Formula; Space group; System; Theory; Result
CaMg5As4; P-3m1; -; GGA-PBEsol; "elastic stiffness c13 28.73 GPa; elastic stiffness c33 91.05 GPa; elastic stiffness c44 32.59 GPa; Poisson's ratio (Hill) 0.264; speed of sound (longitudinal, polycrystalline) 5.255 km s⁻¹; polycrystalline shear wave velocity 2.977 km s⁻¹"
Lu2C; R-3m; cell parameters taken from Y2C; r²SCAN; "elastic stiffness c13 2.64 GPa; elastic stiffness c33 78.77 GPa; elastic stiffness c44 16.00 GPa; Poisson's ratio (Hill) 0.204; speed of sound (longitudinal, polycrystalline) 3.250 km s⁻¹; polycrystalline shear wave velocity 1.981 km s⁻¹"
Ti2FeCo9; P4/mmm; -; GGA-PBEsol; "elastic stiffness c13 80.36 GPa; elastic stiffness c33 206.9 GPa; elastic stiffness c44 139.7 GPa; largest on-site spin moment 2.421 μ_B; Poisson's ratio (Hill) 0.169; speed of sound (longitudinal, polycrystalline) 5.433 km s⁻¹"
In2Al4As3P3; P3m1; -; GGA-PBEsol; "elastic stiffness c13 40.03 GPa; elastic stiffness c33 140.2 GPa; elastic stiffness c44 32.20 GPa; Poisson's ratio (Hill) 0.282; theoretical Vickers hardness (Hv, empirical model) 5.596 GPa; speed of sound (longitudinal, polycrystalline) 5.599 km s⁻¹"
NaAlTe2; P-3m1; -; r²SCAN; "elastic stiffness c13 16.76 GPa; elastic stiffness c33 61.91 GPa; elastic stiffness c44 17.86 GPa; Poisson's ratio (Hill) 0.260; speed of sound (longitudinal, polycrystalline) 3.826 km s⁻¹; polycrystalline shear wave velocity 2.180 km s⁻¹"
HfPt2S6; P-31m; -; LDA; "elastic stiffness c13 24.44 GPa; elastic stiffness c33 35.39 GPa; elastic stiffness c44 1.62 GPa; Poisson's ratio (Hill) 0.381"
Mg2Pt9Ir; P4/mmm; -; GGA-PBEsol; "elastic stiffness c13 190.8 GPa; elastic stiffness c33 332.7 GPa; elastic stiffness c44 116.4 GPa; Poisson's ratio (Hill) 0.323; speed of sound (longitudinal, polycrystalline) 4.447 km s⁻¹; polycrystalline shear wave velocity 2.275 km s⁻¹"
Ti2RuNiBi2; I-42d; -; r²SCAN; "elastic stiffness c13 91.08 GPa; elastic stiffness c33 208.7 GPa; elastic stiffness c44 47.84 GPa; Poisson's ratio (Hill) 0.325; speed of sound (longitudinal, polycrystalline) 4.547 km s⁻¹; polycrystalline shear wave velocity 2.316 km s⁻¹"
Ag2CoNiAl4; P4mm; -; r²SCAN; "elastic stiffness c13 111.2 GPa; elastic stiffness c33 149.7 GPa; elastic stiffness c44 71.85 GPa; largest on-site spin moment 0.843 μ_B; Poisson's ratio (Hill) 0.308; speed of sound (longitudinal, polycrystalline) 5.635 km s⁻¹"
Cd3Zn2Se4Te; R3m; -; r²SCAN; "elastic stiffness c13 35.69 GPa; elastic stiffness c33 95.84 GPa; elastic stiffness c44 15.47 GPa; Poisson's ratio (Hill) 0.343; speed of sound (longitudinal, polycrystalline) 3.724 km s⁻¹; polycrystalline shear wave velocity 1.823 km s⁻¹"
Ti2FeIrCo2Al2; P-4m2; -; GGA-PBEsol; "elastic stiffness c13 186.9 GPa; elastic stiffness c33 278.3 GPa; elastic stiffness c44 131.5 GPa; largest on-site spin moment 0.467 μ_B; Poisson's ratio (Hill) 0.318; speed of sound (longitudinal, polycrystalline) 6.212 km s⁻¹"
CoSc2O; R-3m; -; GGA-PBEsol; "elastic stiffness c13 90.60 GPa; elastic stiffness c33 261.6 GPa; elastic stiffness c44 55.24 GPa; Poisson's ratio (Hill) 0.311; speed of sound (longitudinal, polycrystalline) 6.522 km s⁻¹; polycrystalline shear wave velocity 3.417 km s⁻¹"